PBEsol predicts that Heusler GeMnNi2 (Fm-3m, cubic) has a magnetic moment of 0.98 μB per atom.